DFT results

According to r²SCAN, the (110) surface of YBO3 [Cmcm] has an ionization energy of 6.37 eV. According to r²SCAN, orthorhombic scandium nickel silicide ScNiSi [Pnma] has a net magnetic moment of 0.00 μB/atom.